First-principles data

InGa3AlAs5 (R3m) by B3LYP → mean atomic volume 25 A^3/atom
LuBiO$_{2}$I$_{2}$ (P4mm, No. 99) by r2SCAN+D3(BJ) → mean atomic volume 24 A^3/atom